Relaxed structures from a DFT study of these cases:
- an O vacancy with added H near the interface of amorphous Al2O3 on amorphous SiO2
- an O vacancy near the interface of amorphous Al2O3 on amorphous SiO2

They can include metastable forms and reference structures, such as a clean host or a free molecule. Learned potentials proposed many of the starting structures, and made any amorphous part.

A periodic cell (Al52HO147Si35, charge -1), relaxed in r2SCAN:
235
Lattice="11 0 0 0 11 0 0 0 24.3453" pbc="T T T"
Al 5.405 1.06 0.089
Al 2.452 2.846 0.072
O 0.894 2.03 0.21
O 3.936 8.962 0.236
O 2.976 6.128 0.314
Si 7.02 7.498 0.27
O 4.093 2.19 0.428
Si 8.766 5.236 0.416
Al 5.87 4.885 0.613
O 2.165 10.627 0.632
Al 10.45 2.914 0.793
Al 0.454 0.402 0.855
O 7.532 4.42 1.139
O 9.63 1.423 1.223
O 5.953 6.613 1.172
Al 9.804 7.789 1.203
O 8.046 8.372 1.226
O 1.788 8.169 1.563
Al 3.68 10.251 1.561
O 5.121 0.262 1.699
O 2.527 3.526 1.727
O 9.429 6.093 1.65
Al 2.322 6.488 1.873
Al 4.107 2.93 2.143
O 5.326 4.142 2.088
O 10.814 3.6 2.369
Al 8.514 1.304 2.579
O 10.477 8.538 2.578
O 0.466 10.924 2.592
O 1.12 5.597 2.794
Al 7.395 9.146 2.837
O 7.481 10.89 2.763
Al 5.348 6.872 2.923
O 5.787 8.535 2.929
Al 1.181 9.276 2.866
O 7.061 2.322 3.017
Al 7.06 4.179 3.007
Al 10.242 5.209 2.979
Al 1.454 3.745 3.126
O 2.988 10.006 3.142
O 3.59 6.592 3.168
Al 5.906 0.908 3.266
O 4.353 2.002 3.615
O 8.688 4.449 3.699
O 1.552 2.087 3.921
O 6.305 5.687 3.875
Al 0.244 0.946 4.02
O 9.525 1.445 4.019
O 8.381 8.46 4.092
O 10.16 6.3 4.335
Al 10.172 8.034 4.348
O 2.702 4.157 4.352
O 0.934 8.631 4.497
Al 2.987 5.837 4.739
Al 3.802 10.402 4.663
O 5.514 10.887 4.694
Al 3.071 2.424 4.976
Al 9.113 5.223 5.386
Al 9.322 2.425 5.496
O 10.774 3.384 5.507
O 3.538 8.888 5.533
O 0.18 10.966 5.524
O 2.917 0.625 5.596
O 4.38 5.754 5.735
Al 6.185 6.004 5.722
Al 7.864 8.255 5.802
Al 1.864 8.43 5.948
O 7.951 6.432 5.966
O 1.951 6.674 6.048
O 8.313 3.716 6.12
O 6.074 7.817 6.083
O 9.808 8.386 6.207
O 7.911 10.071 6.158
Al 6.431 0.071 6.306
Al 9.633 10.476 6.502
O 6.529 1.737 6.56
O 3.465 3.059 6.647
Al 1.551 0.246 6.656
O 9.405 1.282 6.809
O 10.269 5.555 6.753
Al 4.702 8.602 6.82
O 6.061 4.669 6.975
Al 10.892 3.982 7.145
Al 7.03 3.231 7.217
Al 4.319 4.612 7.221
O 1.682 9.588 7.317
O 5.482 10.08 7.364
O 1.154 1.618 7.672
O 1.491 4.339 7.71
Al 9.905 6.979 7.682
Al 1.839 6.043 7.764
Al 2.48 2.928 8.249
O 3.556 5.995 8.18
O 10.05 10.522 8.238
Al 10.419 1.371 8.391
O 3.93 8.567 8.393
O 10.066 3.164 8.526
O 0.522 7.003 8.491
O 8.823 8.116 8.603
O 8.771 5.624 8.835
O 7.198 3.327 9.002
O 4.125 3.765 8.962
Al 2.489 9.424 9.002
Al 5.556 9.428 9.152
Al 8.865 9.74 9.278
O 7.197 10.325 9.291
Al 7.834 6.933 9.415
O 2.613 0.182 9.478
Al 8.808 3.964 9.526
O 6.268 7.752 9.554
O 5.334 1.504 9.846
Al 3.781 5.524 9.916
O 1.956 2.864 9.963
Al 5.64 3.364 10.03
O 0.02 0.972 10.172
O 1.964 5.593 10.219
Al 6.904 0.768 10.34
O 8.563 1.396 10.294
Al 0.871 7.117 10.293
O 1.789 8.562 10.3
Al 4.205 0.207 10.359
O 5.54 5.205 10.377
Al 1.688 1.304 10.712
O 9.424 9.993 10.904
Si 9.706 0.552 11.087
Al 5.935 6.793 11.081
O 4.139 7.032 11.129
O 10.327 7.306 11.129
O 9.25 4.084 11.207
O 7.766 6.675 11.192
Al 1.754 4.078 11.341
O 6.281 2.899 11.632
O 3.087 0.692 11.814
O 6.591 0.028 11.883
O 3.428 4.014 11.977
Si 9.097 7.101 12.121
O 1.075 2.408 12.19
O 1.098 5.245 12.528
Si 3.958 7.847 12.517
H 3.672 9.258 12.452
O 9.941 0.985 12.619
Si 9.152 4.384 12.783
O 5.717 7.765 12.846
O 8.386 8.242 13.049
Si 6.497 3.129 13.193
O 9.423 5.928 13.154
Si 10.899 2.119 13.289
Si 6.289 0.231 13.423
Si 3.295 0.728 13.452
O 7.715 4.121 13.455
O 2.912 7.105 13.467
O 10.169 3.483 13.637
Si 3.684 3.736 13.555
O 4.708 0.059 13.746
Si 1.85 5.869 13.782
Si 6.998 8.402 13.849
O 6.76 1.69 13.943
O 5.246 3.895 13.896
O 3.248 2.234 13.99
O 6.886 9.958 14.236
O 2.188 10.871 14.28
O 2.796 4.737 14.48
O 0.305 1.558 14.74
O 0.76 6.477 14.796
O 6.931 7.599 15.244
Si 1.19 0.428 15.441
O 0.282 10.254 16.057
Si 0.051 6.433 16.222
O 9.852 5.353 16.406
O 10.405 7.885 16.538
O 2.001 1.103 16.66
Si 6.854 7.702 16.865
Si 10.737 9.296 17.235
O 1.179 6.064 17.306
O 5.423 7.091 17.308
O 7.093 9.279 17.312
O 8.161 1.078 17.531
O 7.856 6.626 17.527
O 1.631 3.493 17.709
Si 8.899 5.414 17.72
O 3.118 7.964 17.834
O 8.248 3.91 17.883
Si 1.899 1.94 18.021
O 9.462 9.905 17.997
Si 7.97 10.489 18.033
Si 1.873 4.991 18.268
O 3.454 5.393 18.296
Si 4.199 6.848 18.306
O 0.792 9.077 18.425
Si 8.053 2.419 18.508
O 3.303 1.828 18.828
Si 2.292 8.844 18.894
O 0.785 1.24 19.019
O 9.78 5.912 18.999
O 3.051 10.247 19.012
O 6.563 2.225 19.148
O 7.307 10.705 19.515
O 1.142 5.065 19.724
Si 3.424 0.566 19.837
O 9.104 2.301 19.767
O 4.653 7.117 19.855
Si 6.411 0.93 20.127
O 4.914 0.423 20.332
Si 10.701 5.567 20.294
O 2.311 8.063 20.313
Si 0.809 1.111 20.659
O 2.352 0.769 21.058
Si 9.748 2.931 21.132
O 9.754 4.52 21.087
Si 3.631 7.494 21.073
O 0.316 2.528 21.238
O 10.799 0.055 21.335
O 0.024 6.661 21.413
O 6.818 1.412 21.585
O 4.29 8.696 21.941
O 3.327 6.231 22.001
O 9.895 8.812 22.08
O 8.989 2.426 22.466
Si 0.008 7.746 22.593
Si 10.015 10.333 22.571
Si 7.826 1.355 22.822
O 8.526 10.902 22.825
O 1.481 8.374 22.855
O 2.513 4.002 23.17
Si 3.436 5.31 23.331
Si 4.935 9.261 23.286
O 5.114 10.832 23.271
O 4.999 4.868 23.515
O 6.312 8.45 23.567
O 7.91 6.334 23.877
O 10.773 10.343 24.001
O 10.507 7.297 24.063
O 6.991 1.696 24.159
O 9.826 4.226 24.186
Al 2.103 8.934 24.331

A periodic cell (Al52HO147Si35, charge +1), relaxed in r2SCAN:
235
Lattice="11 0 0 0 11 0 0 0 24.3453" pbc="T T T"
Al 2.38 8.429 0.031
Al 5.354 1.025 0.111
Al 2.486 2.913 0.131
O 2.88 6.355 0.203
Si 7.12 7.438 0.238
O 1.025 1.961 0.343
O 4.183 8.744 0.337
Si 8.896 5.183 0.413
O 4.066 2.172 0.493
Al 5.996 4.835 0.578
O 2.356 10.318 0.581
Al 0.841 0.227 0.752
Al 10.505 2.829 0.833
O 7.649 4.371 1.139
O 9.449 1.54 1.177
O 6.064 6.565 1.173
Al 9.852 7.782 1.22
O 8.092 8.334 1.232
Al 3.816 10.049 1.586
O 5.14 0.207 1.715
O 9.529 6.065 1.656
O 1.875 8.022 1.688
O 2.63 3.71 1.755
Al 2.386 6.34 1.931
O 5.434 4.125 2.071
Al 4.168 2.965 2.163
O 10.912 3.556 2.396
O 0.612 10.879 2.509
Al 8.518 1.28 2.571
O 10.527 8.543 2.591
Al 7.421 9.109 2.818
O 7.5 10.852 2.774
O 1.187 5.555 2.939
Al 5.44 6.79 2.913
Al 1.263 9.211 2.866
Al 7.136 4.124 2.991
Al 10.32 5.165 2.983
O 5.818 8.473 2.97
O 7.093 2.288 3.093
Al 5.931 0.881 3.231
Al 1.517 3.701 3.18
O 3.691 6.457 3.182
O 3.07 9.899 3.167
O 4.419 2.006 3.616
O 8.764 4.392 3.699
Al 0.329 0.891 3.925
O 1.664 2.011 3.879
O 6.372 5.622 3.929
O 9.604 1.367 3.979
O 8.404 8.404 4.078
O 10.172 6.282 4.325
Al 10.212 8.009 4.316
O 2.76 4.089 4.425
O 0.989 8.572 4.511
Al 3.874 10.308 4.667
O 5.561 10.854 4.656
Al 3.036 5.773 4.768
Al 3.157 2.357 4.97
Al 9.131 5.211 5.341
Al 9.427 2.384 5.42
O 10.911 3.291 5.443
O 0.266 10.922 5.473
O 3.011 0.556 5.595
O 3.577 8.827 5.612
O 4.414 5.704 5.815
Al 6.224 5.949 5.758
Al 7.89 8.225 5.776
O 8.004 6.405 6.011
Al 1.887 8.358 5.967
O 8.403 3.666 6.082
O 2.015 6.615 6.13
O 8.003 10.048 6.1
Al 6.537 0.055 6.17
O 6.108 7.739 6.162
O 9.865 8.355 6.185
Al 9.719 10.437 6.445
Al 1.625 0.171 6.596
O 6.577 1.682 6.602
O 3.516 2.978 6.674
O 10.315 5.494 6.711
O 9.495 1.242 6.757
Al 4.741 8.555 6.884
Al 0.002 3.95 7.033
O 6.107 4.605 7.051
Al 7.128 3.18 7.152
Al 4.337 4.548 7.243
O 5.653 10.015 7.218
O 1.728 9.538 7.352
Al 9.906 6.957 7.574
O 1.289 1.466 7.736
O 1.562 4.264 7.714
Al 1.861 5.98 7.849
O 10.152 10.501 8.204
Al 10.522 1.329 8.318
Al 2.521 2.829 8.259
O 3.576 5.892 8.339
O 10.155 3.118 8.395
O 0.486 6.962 8.467
O 8.864 8.128 8.543
O 4.06 8.835 8.556
O 8.732 5.667 8.74
Al 5.754 9.646 8.935
O 7.364 3.263 8.981
O 4.22 3.579 8.963
Al 2.43 9.389 9.052
Al 7.827 7 9.345
Al 9.017 9.707 9.267
Al 8.997 4.04 9.35
O 7.373 10.341 9.383
O 6.278 7.891 9.528
O 5.167 0.267 9.571
Al 5.794 3.599 9.787
O 2.539 10.985 9.912
O 1.933 2.793 9.985
Al 3.669 5.389 10.12
O 10.831 1.055 10.206
O 1.802 5.534 10.204
Al 0.768 7.059 10.269
O 1.8 8.415 10.3
O 5.558 5.231 10.369
Al 6.729 0.655 10.473
Al 1.533 1.31 10.825
Al 4.049 0.169 10.881
O 9.768 4.149 10.926
O 9.541 9.886 10.901
O 8.294 1.23 11.009
Al 5.901 6.869 10.994
O 5.864 2.38 11.108
O 7.718 6.689 11.108
O 4.09 6.982 11.093
O 10.278 7.247 11.175
Si 9.674 0.432 11.256
Al 1.53 4.076 11.324
O 3.332 4.178 11.776
O 5.66 10.874 11.86
O 2.993 0.861 12.099
Si 9.014 7.032 12.111
O 0.946 2.481 12.237
H 3.707 9.341 12.155
O 7.563 3.942 12.251
Si 9.138 4.275 12.407
Si 3.868 7.903 12.397
Si 6.401 2.928 12.599
O 1.05 5.218 12.628
O 10.239 0.669 12.752
O 5.619 7.798 12.774
O 9.212 5.747 13.055
O 8.309 8.162 13.052
O 2.679 7.396 13.311
Si 5.977 0.2 13.441
Si 10.805 2.068 13.36
O 5.31 3.807 13.392
Si 3.701 3.925 13.36
O 6.769 1.608 13.472
O 9.722 3.231 13.457
Si 3.149 0.985 13.738
Si 1.837 6.017 13.759
Si 6.906 8.375 13.812
O 3.121 2.56 14.027
O 6.775 9.965 14.046
O 4.556 0.328 14.172
O 3.099 5.105 14.282
O 2.018 0.11 14.455
O 0.779 6.502 14.849
O 0.193 1.813 14.894
O 6.812 7.656 15.223
Si 1.007 0.63 15.63
O 0.086 10.454 16.186
Si 0.024 6.538 16.266
O 9.848 5.43 16.425
O 10.364 8.004 16.475
O 1.897 1.261 16.793
Si 6.805 7.773 16.863
O 5.379 7.166 17.295
O 7.054 9.358 17.258
Si 10.644 9.363 17.304
O 1.139 6.257 17.38
O 7.821 6.682 17.465
O 8.151 1.125 17.59
O 1.63 3.679 17.698
Si 8.862 5.474 17.726
O 8.22 3.965 17.891
O 3.153 8.182 17.879
Si 1.847 2.149 18.131
O 9.372 9.888 18.123
Si 7.908 10.538 18.08
Si 1.826 5.156 18.324
Si 4.176 7.004 18.333
O 3.397 5.571 18.35
O 0.738 9.086 18.435
Si 8.017 2.482 18.56
O 3.259 1.997 18.907
O 9.723 6.017 18.994
Si 2.239 8.966 18.95
O 0.717 1.523 19.136
O 2.825 10.438 19.128
O 6.518 2.273 19.175
O 7.187 10.731 19.524
O 9.048 2.404 19.831
O 1.062 5.143 19.756
Si 3.328 0.732 19.926
O 4.684 7.242 19.863
Si 6.33 0.976 20.154
O 4.825 0.484 20.349
Si 10.624 5.681 20.311
O 2.314 8.124 20.332
Si 0.745 1.316 20.768
O 9.642 4.667 21.099
Si 3.634 7.534 21.076
O 2.301 1.022 21.164
Si 9.626 3.081 21.208
O 10.773 0.17 21.33
O 0.182 2.672 21.424
O 10.978 6.783 21.401
O 6.735 1.413 21.619
O 3.341 6.211 21.932
O 4.285 8.659 22.033
O 9.917 8.927 22.119
O 8.78 2.639 22.503
Si 0.019 7.84 22.609
Si 10.016 10.456 22.589
O 8.534 0.043 22.851
Si 7.747 1.448 22.858
O 1.526 8.351 22.9
O 2.48 4.077 23.244
Si 3.419 5.373 23.309
Si 5.052 9.178 23.327
O 5.147 10.75 23.336
O 6.454 8.376 23.491
O 4.954 4.923 23.596
O 8 6.254 23.873
O 10.797 10.476 23.986
O 10.515 7.342 24.064
O 6.874 1.773 24.175
O 10.007 4.208 24.221

A periodic cell (Al52HO147Si35, charge +2, net moment 1 μB), relaxed in r2SCAN:
235
Lattice="11 0 0 0 11 0 0 0 24.3453" pbc="T T T"
Al 2.396 8.39 0.039
Al 5.334 1.012 0.12
Al 2.471 2.902 0.137
O 2.875 6.341 0.2
Si 7.101 7.423 0.239
O 1.02 1.937 0.364
Si 8.876 5.164 0.394
O 4.196 8.708 0.371
O 4.043 2.157 0.507
Al 5.983 4.821 0.558
O 2.375 10.285 0.592
Al 0.873 0.196 0.765
Al 10.497 2.804 0.818
O 7.636 4.353 1.135
O 9.429 1.537 1.198
O 6.044 6.546 1.173
Al 9.833 7.786 1.213
O 8.071 8.315 1.243
O 9.523 6.057 1.628
Al 3.83 10.019 1.605
O 5.134 0.203 1.733
O 1.861 7.983 1.691
O 2.601 3.697 1.776
Al 2.383 6.304 1.929
O 5.417 4.107 2.056
Al 4.147 2.95 2.166
O 10.88 3.535 2.397
O 0.622 10.84 2.516
Al 8.506 1.256 2.594
O 10.523 8.515 2.599
Al 7.403 9.088 2.832
O 7.491 10.834 2.796
Al 10.315 5.162 2.941
O 1.139 5.525 2.908
Al 5.415 6.77 2.913
Al 1.275 9.169 2.88
Al 7.093 4.108 2.968
O 5.801 8.451 2.986
O 7.095 2.282 3.113
Al 1.49 3.668 3.211
O 3.667 6.419 3.2
O 3.073 9.856 3.181
Al 5.918 0.874 3.251
O 4.411 2.008 3.626
O 8.744 4.443 3.665
Al 0.33 0.836 3.932
O 1.639 1.988 3.905
O 6.365 5.595 3.919
O 9.612 1.348 3.986
O 8.398 8.375 4.084
O 10.157 6.259 4.313
Al 10.206 8.013 4.328
O 2.716 4.077 4.452
O 0.994 8.519 4.525
Al 3.876 10.265 4.685
O 5.554 10.837 4.668
Al 3.039 5.75 4.817
Al 3.157 2.333 4.985
Al 9.439 2.339 5.441
O 10.87 3.343 5.404
Al 9.142 5.166 5.363
O 0.264 10.88 5.478
O 3.005 0.524 5.59
O 3.582 8.789 5.634
O 4.438 5.661 5.813
Al 6.236 5.922 5.764
Al 7.89 8.198 5.793
O 8.392 3.628 6.039
O 8.01 6.371 5.984
Al 1.891 8.318 5.998
O 8.012 10.027 6.099
Al 6.539 0.025 6.18
O 2.031 6.58 6.18
O 6.116 7.707 6.183
O 9.866 8.328 6.187
Al 9.725 10.408 6.471
Al 1.63 0.138 6.604
O 6.604 1.653 6.601
O 3.545 2.943 6.67
O 10.324 5.488 6.705
O 9.523 1.221 6.772
Al 4.746 8.521 6.915
Al 0.039 3.946 7.024
O 6.132 4.579 7.05
Al 7.142 3.152 7.155
O 5.662 9.985 7.23
Al 4.362 4.516 7.253
O 1.73 9.514 7.367
Al 9.922 6.949 7.601
O 1.299 1.454 7.72
O 1.601 4.241 7.688
Al 1.897 5.95 7.951
O 10.165 10.485 8.221
Al 10.546 1.318 8.339
Al 2.549 2.799 8.257
O 3.639 5.87 8.34
O 10.175 3.12 8.372
O 0.491 6.956 8.478
O 8.862 8.127 8.54
O 4.061 8.82 8.575
O 8.756 5.668 8.726
O 7.397 3.254 8.973
O 4.251 3.543 8.953
Al 5.763 9.633 8.953
Al 2.435 9.376 9.074
Al 9.023 4.038 9.346
Al 7.835 6.992 9.347
Al 9.026 9.697 9.29
O 7.382 10.331 9.4
O 6.283 7.878 9.528
O 5.169 0.241 9.594
Al 5.823 3.583 9.783
O 2.54 10.973 9.928
O 1.94 2.782 9.97
Al 3.708 5.366 10.126
O 1.824 5.521 10.098
O 10.845 1.064 10.21
Al 0.771 7.046 10.29
O 1.819 8.388 10.319
O 5.587 5.216 10.361
Al 6.735 0.644 10.495
Al 1.55 1.311 10.842
Al 4.053 0.138 10.909
O 9.805 4.158 10.915
O 9.565 9.89 10.916
O 8.306 1.226 11.018
Al 5.912 6.857 10.998
O 5.887 2.377 11.105
O 7.724 6.676 11.107
O 4.101 6.952 11.103
O 10.262 7.262 11.148
Si 9.69 0.438 11.266
Al 1.53 4.087 11.28
O 3.334 4.188 11.733
O 5.675 10.888 11.883
O 2.995 0.859 12.114
Si 9.016 7.041 12.108
H 3.724 9.351 12.065
O 0.965 2.517 12.236
O 7.589 3.945 12.224
Si 9.16 4.286 12.396
Si 3.882 7.921 12.374
O 1.078 5.331 12.508
Si 6.417 2.946 12.59
O 10.275 0.686 12.751
O 5.624 7.832 12.754
O 9.232 5.757 13.046
O 8.309 8.174 13.037
Si 3.71 3.948 13.323
O 5.321 3.854 13.347
O 2.694 7.458 13.313
Si 10.828 2.089 13.363
Si 5.995 0.225 13.461
O 6.774 1.641 13.486
O 9.745 3.252 13.452
Si 1.837 6.07 13.706
Si 3.168 1.004 13.754
Si 6.911 8.4 13.802
O 3.152 2.585 14.008
O 6.802 9.989 14.053
O 4.572 0.343 14.189
O 3.08 5.13 14.22
O 2.043 0.142 14.491
O 0.753 6.502 14.79
O 0.207 1.833 14.898
O 6.799 7.664 15.201
Si 1.008 0.649 15.649
Si 0.01 6.549 16.217
O 0.099 10.451 16.176
O 9.848 5.429 16.397
O 10.338 8.01 16.424
O 1.849 1.28 16.845
Si 6.808 7.796 16.84
O 7.073 9.379 17.222
O 1.146 6.299 17.32
O 5.376 7.229 17.296
Si 10.639 9.351 17.277
O 7.808 6.684 17.427
O 8.152 1.141 17.584
O 1.683 3.736 17.669
Si 8.854 5.484 17.692
O 8.215 3.975 17.888
O 3.195 8.308 17.932
Si 1.858 2.216 18.147
O 9.383 9.902 18.105
Si 7.919 10.548 18.058
Si 1.838 5.221 18.286
O 3.395 5.664 18.338
Si 4.186 7.088 18.345
O 0.714 9.023 18.413
Si 8.007 2.493 18.555
O 3.281 2.019 18.892
O 9.717 6.051 18.95
Si 2.195 9.001 18.991
O 0.726 1.695 19.211
O 6.515 2.266 19.185
O 2.63 10.51 19.261
O 7.2 10.723 19.506
O 1.064 5.196 19.717
O 9.035 2.419 19.834
Si 3.309 0.788 19.948
O 4.693 7.275 19.886
Si 6.311 0.944 20.126
O 4.808 0.42 20.271
Si 10.622 5.728 20.26
O 2.294 8.115 20.348
Si 0.776 1.408 20.823
O 9.658 4.711 21.06
Si 3.618 7.526 21.081
O 2.352 1.209 21.214
Si 9.556 3.135 21.208
O 10.917 0.148 21.345
O 10.946 6.839 21.357
O 6.659 1.338 21.624
O 0.067 2.651 21.566
O 3.317 6.191 21.922
O 4.238 8.633 22.081
O 9.906 8.981 22.122
O 8.58 2.813 22.451
Si 10.993 7.86 22.59
Si 10.07 10.514 22.584
O 8.632 0.2 22.802
Si 7.697 1.511 22.825
O 1.497 8.338 22.931
O 2.449 4.069 23.256
Si 3.401 5.356 23.295
Si 5.039 9.158 23.346
O 5.117 10.73 23.362
O 6.452 8.371 23.492
O 4.933 4.899 23.584
O 7.966 6.229 23.867
O 10.438 7.356 24.026
O 10.794 10.475 24.014
O 6.848 1.769 24.173
O 9.995 4.184 24.218

A periodic cell (Al52HO147Si35, charge +2, net moment 1 μB), relaxed in r2SCAN:
235
Lattice="11 0 0 0 11 0 0 0 24.3453" pbc="T T T"
Al 2.409 8.393 0.032
Al 5.342 1.015 0.128
Al 2.491 2.923 0.128
O 2.879 6.356 0.178
Si 7.112 7.424 0.231
O 1.043 1.956 0.367
Si 8.886 5.162 0.391
O 4.209 8.707 0.365
O 4.057 2.17 0.508
Al 5.993 4.822 0.559
O 2.391 10.288 0.592
Al 0.899 0.213 0.75
Al 10.514 2.812 0.819
O 7.647 4.357 1.135
O 9.433 1.553 1.19
O 6.056 6.549 1.167
Al 9.833 7.787 1.209
O 8.074 8.318 1.24
O 9.544 6.056 1.619
Al 3.846 10.013 1.607
O 5.136 0.21 1.74
O 1.862 7.986 1.681
O 2.62 3.722 1.768
Al 2.387 6.305 1.911
O 5.429 4.116 2.06
Al 4.159 2.96 2.169
O 10.897 3.546 2.392
O 0.626 10.857 2.497
Al 8.503 1.269 2.58
O 10.516 8.531 2.587
Al 7.402 9.098 2.824
O 7.491 10.843 2.79
Al 10.322 5.168 2.95
O 1.158 5.536 2.919
Al 5.428 6.779 2.901
Al 1.269 9.183 2.857
Al 7.108 4.117 2.973
O 5.795 8.466 2.967
O 7.094 2.289 3.115
Al 1.504 3.679 3.201
O 3.68 6.425 3.175
O 3.072 9.863 3.178
Al 5.922 0.879 3.259
O 4.414 2.014 3.631
O 8.754 4.438 3.668
Al 0.325 0.856 3.912
O 1.644 1.998 3.903
O 6.37 5.611 3.919
O 9.608 1.36 3.972
O 8.389 8.384 4.08
O 10.164 6.271 4.314
Al 10.196 8.019 4.315
O 2.736 4.079 4.446
O 0.979 8.545 4.502
Al 3.872 10.278 4.681
O 5.551 10.844 4.678
Al 3.05 5.757 4.777
Al 3.161 2.344 4.989
Al 9.423 2.351 5.428
O 10.86 3.346 5.403
Al 9.149 5.174 5.358
O 0.253 10.891 5.454
O 3.002 0.535 5.595
O 3.568 8.8 5.627
O 4.425 5.696 5.815
Al 6.237 5.933 5.756
Al 7.888 8.212 5.792
O 8.381 3.638 6.045
O 8.021 6.383 5.999
Al 1.877 8.331 5.957
O 2.006 6.589 6.113
O 7.989 10.035 6.106
Al 6.515 0.03 6.21
O 6.115 7.717 6.166
O 9.856 8.345 6.177
Al 9.709 10.413 6.449
Al 1.604 0.159 6.577
O 6.579 1.661 6.626
O 3.537 2.962 6.69
O 10.329 5.493 6.718
O 9.513 1.224 6.755
Al 4.737 8.509 6.899
Al 0.007 3.932 7.027
O 6.119 4.598 7.035
Al 7.125 3.167 7.161
O 5.62 9.982 7.246
Al 4.354 4.548 7.262
O 1.694 9.519 7.347
Al 9.848 6.938 7.596
O 1.288 1.447 7.721
O 1.567 4.24 7.701
Al 1.866 5.957 7.828
O 10.146 10.473 8.196
Al 10.521 1.308 8.338
Al 2.537 2.809 8.26
O 3.569 5.899 8.325
O 10.148 3.11 8.369
O 0.499 6.997 8.448
O 8.789 8.127 8.514
O 4.008 8.774 8.55
O 8.751 5.698 8.738
O 7.38 3.299 8.971
O 4.254 3.632 8.98
Al 2.429 9.393 8.993
Al 5.745 9.616 8.975
Al 8.961 9.709 9.242
Al 9.007 4.053 9.341
O 7.343 10.391 9.348
Al 7.771 6.998 9.388
O 5.086 0.175 9.639
O 6.244 7.921 9.591
Al 5.841 3.664 9.828
O 1.951 2.713 9.964
O 2.47 10.848 10.012
Al 3.727 5.354 10.118
O 10.822 1.031 10.194
O 1.784 5.484 10.169
Al 0.681 6.887 10.225
O 1.889 8.266 10.346
O 5.605 5.303 10.405
Al 6.681 0.657 10.507
Al 1.528 1.254 10.856
O 9.817 4.152 10.884
O 9.54 9.857 10.855
Al 4.035 0.031 11.002
O 8.28 1.201 11.002
O 5.879 2.394 11.09
O 7.787 6.738 11.124
O 4.03 6.96 11.088
Si 9.653 0.398 11.245
Al 5.896 6.98 11.196
O 10.331 7.249 11.181
Al 1.52 3.982 11.283
Si 2.915 7.981 11.63
O 3.327 4.183 11.689
H 3.589 9.283 11.931
O 5.67 10.892 11.915
O 3.013 0.873 12.134
Si 9.063 7.062 12.143
O 0.944 2.399 12.216
O 7.59 3.959 12.161
Si 9.169 4.275 12.368
Si 6.419 2.975 12.578
O 0.913 5.009 12.591
O 10.239 0.609 12.736
O 5.986 7.853 12.727
O 2.048 7.42 12.83
O 9.246 5.733 13.036
O 8.58 8.236 13.13
Si 10.786 2.02 13.341
O 5.324 3.906 13.318
Si 3.714 4.045 13.287
O 9.696 3.177 13.395
Si 6.045 0.237 13.486
O 6.798 1.678 13.466
Si 1.641 6 13.6
Si 3.214 1.089 13.77
Si 7.084 8.43 13.769
O 3.144 2.685 13.989
O 6.921 10.042 14.046
O 3.067 5.313 14.064
O 4.623 0.443 14.213
O 2.102 0.216 14.518
O 0.662 6.448 14.77
O 0.16 1.794 14.881
O 6.995 7.749 15.223
Si 1.022 0.667 15.651
Si 10.959 6.558 16.209
O 0.171 10.425 16.17
O 9.789 5.455 16.428
O 10.309 8.026 16.432
Si 6.846 7.867 16.828
O 1.807 1.337 16.862
O 5.377 7.326 17.225
O 1.123 6.331 17.291
O 7.078 9.444 17.267
Si 10.649 9.363 17.276
O 7.78 6.747 17.527
O 8.141 1.2 17.608
O 1.724 3.791 17.661
Si 8.816 5.532 17.733
O 8.169 4.029 17.937
O 3.206 8.394 17.931
O 9.413 9.978 18.091
Si 7.937 10.601 18.076
Si 1.865 2.275 18.154
Si 1.858 5.285 18.256
O 3.408 5.748 18.282
Si 4.209 7.168 18.296
O 0.7 9.006 18.432
Si 7.987 2.54 18.583
O 3.29 2.04 18.885
O 9.719 6.07 18.978
Si 2.185 9.033 19.002
O 0.73 1.805 19.242
O 6.502 2.299 19.228
O 2.564 10.554 19.301
O 7.244 10.772 19.545
O 1.103 5.258 19.702
O 4.72 7.316 19.845
O 9.029 2.467 19.854
Si 3.305 0.817 19.951
Si 6.305 0.96 20.145
O 4.805 0.412 20.248
Si 10.66 5.765 20.258
O 2.317 8.129 20.344
Si 0.789 1.446 20.834
O 9.734 4.735 21.087
Si 3.653 7.54 21.051
O 2.369 1.274 21.225
Si 9.547 3.168 21.231
O 10.962 0.141 21.303
O 10.964 6.888 21.348
O 0.024 2.618 21.642
O 6.613 1.357 21.656
O 3.358 6.204 21.899
O 4.262 8.642 22.068
O 9.905 9.018 22.123
O 8.508 2.899 22.44
Si 0.002 7.898 22.586
Si 10.095 10.559 22.555
O 8.676 0.288 22.748
Si 7.687 1.556 22.824
O 1.504 8.372 22.928
O 2.466 4.084 23.241
Si 3.42 5.371 23.276
Si 5.052 9.162 23.341
O 5.129 10.733 23.37
O 6.467 8.375 23.485
O 4.946 4.907 23.584
O 7.981 6.232 23.864
O 10.44 7.388 24.015
O 10.816 10.526 23.983
O 6.862 1.77 24.194
O 10.004 4.182 24.209
